At the LDA level, a (110) slab of Sn3AuNi [P2_1/c, No. 14] (9.2 Å thick) (remark: doubtful: it includes the strain energy of another functional's geometry) shows a surface energy of 0.80 J/m2.